DFT results

Compound & Space group & Method & Cell volume per atom [Å³ per atom] \\
\hline
MgAgCu$_{2}$ & I-4m2, #119 & r2SCAN meta-GGA & 14.5 \\
Ca$_{4}$BiTe$_{2}$I & I4/mmm, #139 & HSE06 hybrid DFT & 33.6 \\
NiCu$_{3}$ & R-3m, #166 & PET-OMat-S (machine-learned potential) & 11.5 \\
Ti$_{6}$CuTe$_{2}$ & P-62m, #189 & SevenNet-0 (machine-learned potential) & 17.9 \\
LaCsSTe & R3m, #160 & SG4 & 36.1 \\
Hf$_{2}$PtSe$_{4}$Te$_{2}$ & Cm, #8 & rVV10 & 26.5 \\
GaBNP & C2/m, #12 & rVV10 & 14.4 \\
CuBS2 & I-42d & DFT (PBEsol) & 13.8 \\